Calculated properties

At the r²SCAN-L level, tetragonal La2PSb2Sc2 (I4/mmm, #139) (remark: doubtful: it includes the strain energy of another functional's geometry) shows a formation enthalpy of -1.21 eV/atom.